corundum-type gallium oxide, F in an interstitial position (F_i); DD-RSH-CAM; nearest-neighbour distance d_NN of F (neighbour: Ga), charge +3: 1.88 Å; nearest-neighbour distance d_NN of F (neighbour: Ga), charge +1: 1.88 Å; nearest-neighbour distance d_NN of F (neighbour: Ga), charge -1: 1.87 Å